Benchmark for TlPrTe2 (R-3m)

Density. Calculations give 6.68 g/cm³ with r²SCAN, 7.185 g/cm³ with PBEsol, 6.63 g/cm³ with PBE, 6.82 g/cm³ with r2SCAN+rVV10 and 6.68 g/cm³ with r2SCANh. Measurements give 6.76 g/cm³ (α-NaFeO2 type, X-ray density).

Lattice constant a. Calculations give 4.481 Å with PBEsol. Experiment gives 4.59 Å (α-NaFeO2 type).

Lattice constant c. Calculations give 23.94 Å with PBEsol. In the lab it is 24.23 Å (α-NaFeO2 type).